Computed values

SiH2I2 adsorbed on bare β-Ga2O3(010), coverage 0.73 per nm², intact by r2SCAN+rVV10 (remark: partly dissociated, with a bond stretched by over 18%; the surface is metastable, as it has a lower form; at best metastable, as a reacted form is lower in r2SCAN+rVV10) => shortest adsorbate–surface I–Ga distance 2.59 Å, shortest adsorbate–surface Si–O distance 1.65 Å, largest change in I-Si bond length on adsorption 0.541 Å, largest change in Si-H bond length on adsorption -0.017 Å